Computed values

gallium arsenide GaAs, substitutional boron impurity at the gallium site complexed with interstitial hydrogen, charge -1, C3v symmetry, local vibrational mode: the 4th highest of 4
functional: r²SCAN
harmonic frequency shift on replacing the defect's hydrogen with deuterium: -12.8 cm-1
harmonic H/D frequency ratio with the defect's H replaced by D: 1.035
Δω_harm (¹¹B→¹⁰B at defect B): 15.7 cm-1

zinc-blende InP (F-43m), Mg on In's site next to Si on In's site, charge 0, Cs symmetry, local vibrational mode: the 10th highest of 12 found about its light atoms, in a phonon gap
functional: r²SCAN
remark: its lab check passed, but had no case like this; further local modes may be missing
²⁸Si→³⁰Si isotope shift of the harmonic frequency for the defect's Si atom: -1.4 cm-1
²⁴Mg → ²⁶Mg isotope shift of the harmonic frequency (defect Mg atom substituted): -0.4 cm-1

wurtzite AlN (P63mc), Zr on Al's site next to interstitial H, charge 0, Cs symmetry, local vibrational mode: the 2nd highest of 3
functional: r²SCAN
harmonic frequency shift on replacing the defect's hydrogen with deuterium: -404.7 cm-1
harmonic H/D frequency ratio with the defect's H replaced by D: 1.383

aluminum arsenide AlAs, substitutional carbon impurity at the arsenic site complexed with interstitial hydrogen, charge 0, C3v symmetry, local vibrational mode: the 6th highest of 9, mostly of atoms other than the defect's H and C, 2-fold degenerate, in a phonon gap
functional: r²SCAN
remark: its lab check passed, but had no case like this
harmonic frequency shift on replacing the defect's hydrogen with deuterium: -6.7 cm-1
harmonic H/D frequency ratio with the defect's H replaced by D: 1.022

ordered Hf₀.₅Zr₀.₅O₂ (No. 7), substitutional carbon impurity at the oxygen site complexed with a substitutional silicon impurity at the hafnium site, polar orthorhombic phase, Hf and Zr in alternate (001) planes, charge -2, at a 4-fold site of O, C1 symmetry, local vibrational mode: the 2nd highest of 3
functional: r²SCAN
remark: its lab check passed, but had no case like this; the structure may be metastable in r2SCAN
²⁸Si→³⁰Si isotope shift of the harmonic frequency for the defect's Si atom: -4.9 cm-1

2H-WS₂ (No. 194), substitutional tantalum impurity at the tungsten site complexed with interstitial hydrogen, 2H polytype, at the measured lattice, charge 0, C2v symmetry, local vibrational mode: the 2nd highest of 4
functional: r²SCAN
harmonic frequency shift on replacing the defect's hydrogen with deuterium: -465.7 cm-1
harmonic H/D frequency ratio with the defect's H replaced by D: 1.411

4H-SiC (P63mc), Mg on Si's site next to interstitial F, 4H polytype, charge -1, C1 but nearly Cs symmetry, local vibrational mode: the highest of 6 found about its light atoms, mainly a stretch of C-F
functional: r²SCAN
remark: the structure changed as it relaxed; further local modes may be missing
²⁴Mg → ²⁶Mg isotope shift of the harmonic frequency (defect Mg atom substituted): -0.9 cm-1
change in harmonic vibrational frequency when carbon-13 replaces one carbon-12 atom 1.43 Å from the defect's fluorine: -15.8 cm-1

wurtzite BeO, substitutional boron impurity at the beryllium site complexed with interstitial hydrogen, charge 0, Cs symmetry, local vibrational mode: the 2nd highest of 3, a bend or wag of H across its bond to B
functional: r²SCAN
harmonic frequency shift on replacing the defect's hydrogen with deuterium: -507.1 cm-1
harmonic H/D frequency ratio with the defect's H replaced by D: 1.383

α-Al₂O₃ (No. 167), substitutional carbon impurity at the oxygen site complexed with a substitutional zinc impurity at the aluminum site, charge +2, C1 symmetry, local vibrational mode: the highest of 2
functional: r²SCAN
remark: its lab check passed, but had no case like this
¹²C→¹³C isotope shift of the harmonic frequency for the defect's C atom: -25.7 cm-1

A-La₂O₃, substitutional nitrogen impurity at the oxygen site complexed with a substitutional nitrogen impurity at the oxygen site, charge +3, at a 4-fold site of O, C2h symmetry, local vibrational mode: the only one, mainly a stretch of N-N
functional: r²SCAN
remark: its lab check passed, but had no case like this
harmonic isotopic shift on replacing both ¹⁴N atoms of the defect with ¹⁵N: -63.7 cm-1

monoclinic HfO₂, substitutional carbon impurity at the oxygen site complexed with a substitutional yttrium impurity at the hafnium site, charge +2, at a 3-fold site of O, C1 symmetry, local vibrational mode: the highest of 2, mainly a stretch of O-C
functional: r²SCAN
remark: its lab check passed, but had no case like this
¹²C→¹³C isotope shift of the harmonic frequency for the defect's C atom: -25.5 cm-1
harmonic isotopic shift on replacing ¹⁶O with ¹⁸O at a site 1.37 Å from the defect's C: -20.3 cm-1

bixbyite In2O3 (Ia-3), C on O's site next to Ga on In's site, charge +4, C1 symmetry, local vibrational mode: the 2nd highest of 3 found about its light atoms
functional: r²SCAN
remark: its lab check passed, but had no case like this; the defect has a further local mode, which wasn't calculated
¹²C→¹³C isotope shift of the harmonic frequency for the defect's C atom: -31.0 cm-1

gallium phosphide GaP, substitutional nitrogen impurity at the phosphorus site complexed with a phosphorus-site vacancy, charge -1, C1 symmetry, local vibrational mode: the 2nd highest of 3
functional: r²SCAN
change in harmonic vibrational frequency on ¹⁵N labelling of the ¹⁴N atom of the defect: -15.0 cm-1